We ran r2SCAN meta-GGA on CuInNi₁₄ (Amm2) and found that its copper electric field gradient (V_zz) is 2.89 ×10²¹ V/m², its (V_xx − V_yy)/V_zz at the Cu site is 0.53, its Cu quadrupolar coupling constant C_Q (absolute value) is 15.4 MHz, its highest nuclear quadrupole resonance frequency of copper is 8.04 MHz, its indium electric field gradient (V_zz) is -3.31 ×10²¹ V/m² and its (V_xx − V_yy)/V_zz at the In site is 0.00.
When Ga₂In₃Sn₄ (C2/c) is calculated with r2SCAN meta-GGA, the N(E_F) including spin-orbit coupling is 0.36 per eV per atom.
When Al₃CuSr (I4mm) is calculated with r2SCAN meta-GGA, the volume per atom is 20.2 Å³ per atom.
We ran r2SCAN meta-GGA on ErFe₄Ge₂ (Pnnm) and found that its total magnetization excluding 4f moments is 9.71 μB per formula unit, its non-4f contribution to the magnetisation is 1.09 T and its percent spin polarization at the Fermi level excluding 4f moments is -14.
We ran r2SCAN+rVV10 on Rb3Ce2NdS6 (C2/m) and found that its E_form is -2.13 eV/atom.
When Co₄ScZn (F-43m) is calculated with r2SCAN meta-GGA, the number of electrons in occupied 3d states per Sc atom is 2.1, the Sc 3d-band center vs. E_F (occupied states) is -2.40 eV, the number of electrons in occupied 3d states per Co atom is 7.8, the Co 3d-band center vs. E_F (occupied states) is -2.77 eV, the number of electrons in occupied 3d states per Zn atom is 10 and the Zn 3d-band center vs. E_F (occupied states) is -7.39 eV.
When TaNbO2N2 (C2/m) is calculated with r2SCAN meta-GGA, the C11 is 335 GPa, the C12 is 164 GPa, the C13 is 145 GPa, the C22 is 399 GPa, the C23 is 108 GPa and the C33 is 422 GPa.
We ran r2SCAN+rVV10 on K₃NpSe₄ (P2/c) and found that its volume per atom is 31.4 Å³ per atom.